Simulation summary

tetragonal NbAu2Zn3 (P4/mmm), V_Nb[0] center, 24-atom supercell, referenced to the pure elements by r2SCAN-L (remark: doubtful: it includes the strain energy of another functional's geometry) → formation energy 1.59 eV
triclinic Sn3Ge3STe5 (P1), V_Ge[0] center (next to 2 S and 4 Te), 24-atom supercell by r²SCAN → calculated widest gap near the Fermi level 0.339 eV, calculated gap between filled and empty levels 0.000 eV
Fr2NbSeBr5 (I4mm), neutral He interstitial, 36-atom cell, from the pure elements by r2SCAN+SOC (remark: doubtful: it includes the strain energy of another functional's geometry) → formation energy 0.15 eV
LaIrIn2 (Cmcm), (010) surface, 15.3 Å film by HSE → work function 3.16 eV
hexagonal ThCd2 (P6/mmm), In_Cd center, 8.33% In substitution by GGA-PBEsol → density of states within about 0.4 eV of the Fermi level 0.735 states/eV per atom
rhombohedral LiSnBr3 (11-20) (R3c), 10.8-Å-thick slab by rev-vdW-DF2 → electron affinity 3.98 eV
K2Ag2TiS4 (C222), Ga substituting for Ti, 1 in 4 by r²SCAN → lattice constant a 5.964 Å, lattice constant b 12.94 Å, lattice constant c 5.947 Å, mean distance from the doped site to its 4 nearest neighbours 2.305 Å, change in volume per atom 0.629 %
MgRhZn (I4mm), Li substituting for Mg, 1 in 9 by PET-MAD-S 1.6 (machine-learned potential) → substitution energy 0.38 eV